According to r2SCAN+SOC, substitutional Nb on the Ta site (Nb$_{Ta}$) (next to 2 Mo, 2 Ta and 4 W) in Ta$_{3}$W$_{3}$Mo$_{2}$ (Amm2, #38) (substituted fraction x = 1/12) has a density of states within about 0.4 eV of the Fermi level of 0.566 states/eV per atom. According to Stillinger-Weber (force field), CdZn2STeSe (I2_12_12_1, #24) has an elastic Debye temperature of 221.5 K. At the HSE06+D3 level, a nanosheet of phosphonium bromide (P4/nmm, #129) (1L) shows a mean electron effective mass of 0.94 electron masses. At the r²SCAN level, a neutral Ga vacancy (site 3 of 4) in InGa4NAs4 (Cm) (30-atom cell, from the pure elements) shows a formation energy of 3.56 eV. According to PET-OMat-S (machine-learned potential), Mo3Co5 (Cmmm) has a formation energy of 0.05 eV per atom. At the PET-MAD-S 1.6 (machine-learned potential) level, neutral antisite Sb on the Sc sublattice (Sb$_{Sc}$) in ScAg$_{2}$Sb (P4/mmm, #123) (32 atoms per supercell, pure elements as reference) shows a formation energy of 3.74 eV. At the HSE level, substitutional Y (Y$_{Pt}$) in platinum (I4/mmm, #139) (substituted fraction x = 1/36) shows a density of states within about 0.4 eV of the Fermi level of 1.064 states/eV per atom. According to MS-PBEl, the (110) surface of MgLaCuZn (F-43m) (7.3 Å film) has a density of states within about 0.2 eV of the Fermi level of 0.845 states/eV per atom. At the optPBE-vdW level, a (100) surface slab of Pt$_{4}$Ni$_{5}$ (roughly 8 Å in thickness, a {110} face of the cubic parent, outermost nickel substituted with cobalt) shows a work function of 4.95 eV. At the HSE level, LiCeSn2 (Cmcm) shows a calculated band gap of 0.00 eV. At the r²SCAN level, Ag substituting for Au in SrAuP (P-6m2) (12.5% Ag) shows a lattice constant a of 4.311 Å, a lattice constant c of 4.340 Å, a mean distance from the doped site to its 3 nearest neighbours of 2.497 Å and a change in volume per atom of 0.156 %. According to LDA, substitutional Sn on the As site (Sn$_{As}$) in In$_{2}$Al$_{2}$P$_{3}$As (Fmm2, #42) (substituted fraction x = 1/4) (remark: doubtful: it includes the strain energy of another functional's geometry) has a substitution energy of 2.03 eV.